Calculated properties

At the r2SCAN+U+rVV10 level, Mn(SO4)2 (C2/m, #12) shows a bulk modulus B_0 of 24 GPa.
According to r2SCAN, CaBe2Ge2 (P4/nmm) has a L* (CIELAB colour) of 69, a color coordinate a* of 0.00, a b* coordinate in CIELAB colour space of -3 and a C* (CIELAB color) of 3.
According to r2SCAN, LiPdAu2O4 (C2/m, #12) has a small-sphere absorption in water over the 400–700 nm range of 14 μm²/μm³ and a small-sphere absorption in water over the 700–1350 nm range of 11 μm²/μm³.
At the r2SCAN+rVV10 level, MnTa3Te8 (R3m, #160) shows a theoretical VBM–CBM gap of 0.00 eV.
According to r2SCAN+rVV10, In8Bi3 (C2/m, #12) has an elastic shear modulus of 6.0 GPa, an elastic modulus of 17.3 GPa, a Poisson's ratio ν of 0.43, a ρ_calc of 8.38 g/cm³, a bulk modulus (K) of 41.8 GPa and a universal elastic anisotropy index of 2.9.
According to r2SCAN+U, Li3Cr2VO6 (C2/m, #12) has a DOS effective mass m_d* of the conduction band of 19 m_e, an effective density of states at the conduction band edge at 300 K of 2e+21 cm⁻³, an energy separation to the next conduction band of the same spin of 0.82 eV, a hole effective mass m_p* of 5.3 m_e, a hole density-of-states effective mass of 11 m_e and a valence band effective density of states N_v at 300 K of 9.8e+20 cm⁻³.
At the r2SCAN level, Cu3FeCr8Se16 (P-4m2, #115) shows a saturation magnetization of 0.37 T and a spin polarization at E_F of 40 %.
At the r2SCAN level, LaFe2Si (R-3m, #166) shows an elastic shear modulus of 40.9 GPa, an elastic modulus of 107 GPa, a Poisson's ratio ν of 0.31, a ρ_calc of 6.13 g/cm³, a bulk modulus (K) of 91.7 GPa and a universal elastic anisotropy index of 3.0.
At the r2SCAN level, CaNb6Sn6 (P6/mmm, #191) shows an ε″ (interband, 3 eV) of 15 and an ε″ (interband, 5 eV) of 12.
According to r2SCAN, LaIr2Sn2 (P4/nmm) has a DOS at E_F of 0.53 per eV per atom.
At the r2SCAN+rVV10 level, C4H11GaN2S2 (P21/c) shows a Bader volume averaged over N sites of 11.3 Å^3, a Bader volume averaged over H sites of 5.5 Å^3, a Bader volume averaged over Ga sites of 12.6 Å^3, a Bader volume averaged over C sites of 7.9 Å^3 and a Bader volume averaged over S sites of 33.0 Å^3.
According to r2SCAN, Rh2MoAl (P4/mmm, #123) has an elastic shear modulus of 147 GPa, an elastic modulus of 370 GPa, a Poisson's ratio ν of 0.26, a ρ_calc of 9.86 g/cm³, a bulk modulus (K) of 252 GPa and a universal elastic anisotropy index of 0.29.